{"formula": "trigonal TaWMo2P4(11-20) slab", "sg": "P3m1", "case": "8.1 Å film", "xc": "DFT-r2SCAN", "surface energy per unit area [J/m^2]": 2.58}
{"formula": "rhombohedral NaAcTe2(11-20) slab", "sg": "R-3m", "case": "4.7 Å film", "xc": "DFT-PBEsol", "surface energy per unit area [J/m^2]": 0.49}
{"formula": "CrNi5", "sg": "P-62m", "case": "(10-10) surface, 11.0 Å film", "xc": "HISS", "remark": "doubtful: it includes the strain energy of another functional's geometry", "surface energy per unit area [J/m^2]": 0.85}
{"formula": "orthorhombic YScInN3(0 1 0) slab", "sg": "Pmmn", "case": "7.1 Å film", "xc": "HISS", "remark": "doubtful: it includes the strain energy of another functional's geometry", "surface energy per unit area [J/m^2]": 1.09}